{"compound": "CrP₄", "space_group": "C2/c", "method": "r²SCAN", "PDOS(E_F) of chromium 3d orbitals per eV per atom of Cr": 0.54, "PDOS(E_F) of phosphorus 3p orbitals per eV per atom of P": 0.078}